Within r2SCAN, LaUS3 in Pnma is found to have an electric field gradient V_zz at La of -8.97 ×10²¹ V/m², a La quadrupolar asymmetry parameter η_Q of 0.13, a magnitude of C_Q(La) of 44.7 MHz and a position of the highest-frequency peak in the lanthanum NQR spectrum of 9.56 MHz.
C8H20Cl3NPd in Immm was studied in r²SCAN+rVV10, where its electric field gradient V_zz at N equals -0.26 ×10²¹ V/m², its N quadrupolar asymmetry parameter η_Q equals 0.73, its magnitude of C_Q(N) equals 0.130 MHz and its position of the highest-frequency peak in the nitrogen NQR spectrum equals 0.121 MHz.
NiRh4Zn2Ge in P4/mmm was studied in r2SCAN, where its electric field gradient V_zz at Ni equals 2.35 ×10²¹ V/m², its Ni quadrupolar asymmetry parameter η_Q equals 0.00, its magnitude of C_Q(Ni) equals 9.21 MHz, its position of the highest-frequency peak in the nickel NQR spectrum equals 4.61 MHz, its electric field gradient V_zz at Rh equals 1.37 ×10²¹ V/m² and its Rh quadrupolar asymmetry parameter η_Q equals 0.11.
Within r²SCAN+U+rVV10, Mg5MnI12 in C2/m is found to have an electric field gradient V_zz at Mn of -0.022 ×10²¹ V/m², a Mn quadrupolar asymmetry parameter η_Q of 0.13, a magnitude of C_Q(Mn) of 0.177 MHz and a position of the highest-frequency peak in the manganese NQR spectrum of 0.053 MHz.